compound & space group & functional & lowest optical phonon at the zone centre (negative if imaginary) [cm⁻¹] \\
\hline
Nb4 Sc1 & C2/m, monoclinic & MACE-MPA-0 (machine-learned potential) & 68.94 \\
AuNi2InSb & P3m1 & PET-OMat-S (machine-learned potential) & 59.04 \\